First-principles data

r2SCAN+rVV10 predicts that an In atom (bonded to 2 C and N, and to O of the surface) of intact adsorbed (3-dimethylaminopropyl)dimethylindium on bare, unpassivated amorphous InGaZnO4 (coverage = 0.86/nm2) (remark: one small patch, and a learned potential made the glass; partly dissociated, with a bond stretched by over 18%; at best metastable, as a reacted form is lower) has a shortest bond length In-C of 2.16 Å, a longest bond length In-C of 2.18 Å, a bond length In-N of 2.34 Å, a bond length In-O (to the surface) of 2.09 Å and a height above the adsorbate-free surface's top heavy atom of 1.4 Å. HSE06 (partly with r2SCAN force constants) + T-matrix and Boltzmann transport gives P on Mg's site in MgO in Fm-3m (charge +3, no free-carrier scattering, 1e20 defects/cm³) (remark: the same calculation in r2SCAN missed its lab check on dopants that give free carriers; the defect's scattering is probably a little low) a lattice thermal conductivity at 200 K of 66.2 W/(m K), a lattice thermal conductivity at 400 K of 32.6 W/(m K) and a lattice thermal conductivity at 600 K of 21.5 W/(m K). transition-state theory on r2SCAN+rVV10 gives the reaction B-N + NH3 → B-NH2 + H-N of one molecule with one B-N bond in amorphous SiBCN with 8% H (modelled as Si28B24N54C8H10) (at one 1.46 Å bond picked for a low transition state, with the attacked B bonded to 1 N and 2 C, and the leaving N to 1 B and 2 Si at angles of 98° and 130° to the bond) (remark: not checked against measurements; the glass is a bond-switching model; this glass's gap and easiest reactions may be those of defects; may be several orders of magnitude too high; the attacked bond doesn't fully break; no tunnelling or back reaction) a log10 of the rate constant in s⁻¹ (once the molecule is beside the bond, 25 °C) of -5.5 and a log10 of the rate per bond in s⁻¹ (in equilibrium with the gas at 1 bar, 25 °C) of -5.5. ωB97M-V/SMD//B3LYP-D4 predicts that the second transition state for NH3-assisted hydrolysis of the Ga–As bond in the GaAs cluster model Ga(OH)2(H2O)-AsH2 in aqueous solution (3 further explicit waters, etchant at 1 mol/L, hydrolysis; at this point: Ga-As breaks) has a Ga-As Wiberg bond order (bond to the leaving group) of 0.25, an intrinsic atomic orbital charge on the central Ga of 1.27 e and an intrinsic atomic orbital charge on the leaving As of 0.21 e. HSE06 (relaxed in HSE06) gives amorphous indium gallium oxide (1:5 In:Ga) with one O replaced by F (in place of an O atom that had three Ga nearest neighbors at 1.85, 1.90 and 1.91 Å) (remark: a learned potential made the glass; not checked against measurements; one site in one model) a transition level below conduction band (+1/-1) of 0.03 eV. RPBE//rev-vdW-DF2 predicts that the reaction Al(N(CH3)2)* + H* → Al* + HN(CH3)2* on Al-terminated RuAl(100) has an activation barrier from the separately adsorbed reactants of 1.81 eV. ωB97M-V//ωB97X-D3(BJ) gives the gas-phase reaction MoOF4⁻ → MoOF3 + F⁻ (remark: not checked against measurements) a dissociation energy at 0 K of 4.44 eV. rev-vdW-DF2 gives the splitting of Al(C2H5)F* into AlF* and C2H5* on the Al3Ta(110) surface with aluminum as the outermost layer (remark: this method missed its lab check; the saddle has no imaginary mode on a rigid slab; the saddle is mainly another motion than the bond's breaking) an activation barrier from the adsorbed reactant of 0.99 eV. ωB97M-V//ωB97X-D3(BJ) gives the gas-phase dissociation IrMeCl⁻ (rearranged) → IrMe⁻ + Cl (remark: not checked against measurements; unsure, as CCSD(T) disagrees; includes a large, rough spin-orbit shift; a ground state's spin is unsure) a dissociation energy at 0 K of 4.62 eV. RPBE on r2SCAN+rVV10 geometries predicts that one aluminum atom on free-standing monolayer 1H-WSe2 with oxygen in place of one selenium of the upper face (remark: the same calculation in r2SCAN+rVV10 missed its lab check) has a binding energy (at its deepest site, against the free atom, positive if bound) of 1.00 eV, an energy relative to the free atom (at the transition state for passing through) of 2.16 eV, an energy relative to an adatom on the pristine sheet (at its deepest site) of -0.62 eV and an energy relative to an adatom on the pristine sheet (at the transition state for passing through) of 2.54 eV. ωB97M-V//ωB97X-D3(BJ) predicts that gaseous RhOBr (name: bromooxorhodium) has a change in the anion's energy on relaxing from the neutral's geometry of -0.61 eV. LAK + Boltzmann transport with a constant mean free path gives Sr5Al9 in R-3m, #166 (r2SCAN-relaxed structure) (remark: the same calculation in r2SCAN missed its lab check; so anisotropic that a polycrystal's value can lie far from the mean) an apparent carrier density from the size of the mean Hall coefficient at 295 K of 0.992 ×10²² cm⁻³ and a Hall mobility at 295 K per nm of mean free path of 2.35 cm²/(V s). ωB97M-V/SMD//B3LYP-D4 predicts that the first intermediate in the aqueous cleavage of the Si-O bond of Si(OSiH3)F2-OSiH3 (a cluster model of SiO2) by water (helped by acetic acid) (3 further explicit waters, etchant at 1 mol/L, associative path; at this point: adduct) has a Si-O Wiberg bond order (bond to the leaving group) of 0.67, an intrinsic atomic orbital charge on the central Si of 1.97 e and an intrinsic atomic orbital charge on the leaving O of -1.01 e. r2SCAN + T-matrix and Boltzmann transport predicts that interstitial Al in bixbyite In2O3 in Ia-3 (charge +3, no free-carrier scattering) (remark: this method missed its lab check on dopants that give free carriers; the defect's scattering is probably a little low) has a lattice thermal conductivity at 300 K (1e17 defects/cm³) of 13.4 W/(m K), a lattice thermal conductivity at 300 K (1e18 defects/cm³) of 13.3 W/(m K), a lattice thermal conductivity at 300 K (1e19 defects/cm³) of 12.5 W/(m K) and a lattice thermal conductivity at 300 K (1e20 defects/cm³) of 8.84 W/(m K). transition-state theory on r2SCAN+rVV10 predicts that the reaction O-H* + Ru(EtCp)2 → O-Ru(EtCp)* + EtCpH (Ru(EtCp)2 = bis(ethylcyclopentadienyl)ruthenium) at a full inhibitor layer of ethanol (bound by EtOH + OH* → C2H5O* + H2O; 5.9 per nm²), less one molecule per cell, on amorphous HfO2 with 6.7×10¹⁴ OH/cm² (1.19 nm² surface unit cell, gas-phase pressure of 10 Pa) (remark: not checked against measurements; an unconfirmed saddle; one patch of a glass that a learned potential made; with estimated vibrations) has a Arrhenius activation energy of the reaction from the adsorbed state (250 °C) of 2.68 eV, a log10 of the prefactor of the reaction from the adsorbed state in s⁻¹ (250 °C) of 12.5, a log10 of the rate constant of the reaction from the adsorbed state in s⁻¹ (250 °C) of -13.4, a log10 of the reverse rate constant in s⁻¹ (250 °C) of 13.0 and a log10 of the reaction probability per collision (250 °C) of -25.1. HSE06 on r2SCAN geometries gives an O atom (bonded to 3 In at 2.05 to 2.12 Å) in amorphous mixed oxide of indium, gallium and zinc in the atomic proportions 2:2:1 (quenched, defect-free, sample ID 8) (remark: such values missed their lab check; a learned potential made the glass) a quadrupole coupling C_Q of ¹⁷O of -3.42 MHz. r2SCAN-D4//ωB97X-D3(BJ) gives gaseous Nb(NtBu)(NEt2)2⁻ (singlet, anion of: (tert-butylimido)bis(diethylamido)niobium) an electronic energy of the triplet relative to the singlet of 0.17 eV. LAK predicts that YCuP2 in P4/nmm, #129 (r2SCAN-relaxed structure) has a mean Fermi velocity of 10.8 ×10⁵ m/s. DFT (PBEsol) gives polar orthorhombic (Pca21) Hf0.5Zr0.5O2 with La on 3.12% of the cation sites and F on 1.56% of the anion sites (stress-free, one quasi-random Zr16Hf15LaO63F cell) (remark: not checked against measurements) a Hill bulk modulus of 208 GPa and a Hill shear modulus of 103 GPa. DD-PBE0 predicts that F on O's site in amorphous In-Ga-Zn oxide (In:Ga:Zn = 4:2:3) (at an O site originally bonded to Ga at 1.89 Å, Ga at 1.92 Å, In at 2.29 Å, In at 2.30 Å) (remark: a learned potential made the glass; not checked against measurements; one site in one model) has a reaction energy of filling the O vacancy (negative if favourable) (from ½F2, charge 0 when empty and +1 when filled, Fermi level at the conduction band minimum) of -4.54 eV and a reaction energy of filling the O vacancy (negative if favourable) (from ½F2, charge +2 when empty and +1 when filled, Fermi level at the conduction band minimum) of -4.29 eV. HSE06 on r2SCAN geometries gives an O atom (bonded to 1 In, 1 Ga and 2 Zn; 3.46 Å from the defect) at interstitial H (charge +1; as a hydroxyl; nearest metals Zn at 2.5 Å, Ga at 2.5 Å, In at 2.6 Å, Ga at 2.7 Å and In at 2.8 Å) in amorphous mixed oxide of indium, gallium and zinc in the atomic proportions 2:1:1 (remark: such values missed their lab check; a learned potential made the glass) a quadrupole coupling C_Q of ¹⁷O of 3.21 MHz. B2GP-PLYP-D3(BJ)//ωB97X-D3(BJ) gives the process e⁻ + ReO3(OH) → ReO3 + OH⁻ (dissociative attachment, gas phase) (remark: not checked against measurements) a thermochemical threshold energy at 0 K of 2.97 eV. DFT (r2SCAN) predicts that H_i in a-In-Ga-Zn-O (In:Ga:Zn = 1:1:4) (H attached to Zn (1.64 Å) and a second Zn (1.71 Å), 2.58 Å from the closest O, charge state q = -1) (remark: a learned potential made the glass; this method's wavenumbers just missed their lab check) has a highest harmonic wavenumber of H of 1676 cm-1 and a Bader charge of H of -0.47 e. r2SCAN+rVV10//rev-vdW-DF2 gives solid W(C4H6F3O)4O (C4H6F3O has SMILES CC(C)([O-])C(F)(F)F) (molecular crystal, space group C2/c, Z = 2 in the primitive cell) (remark: the same calculation in rev-vdW-DF2 missed its lab check on differences between like compounds) a static sublimation energy (no vibrations) of 143.5 kJ/mol and a sublimation enthalpy at 298 K of 139.4 kJ/mol.